Calculated properties

## YIn4Br7 [#12]
r²SCAN+rVV10 results
calculated minimum direct band gap: 2.56 eV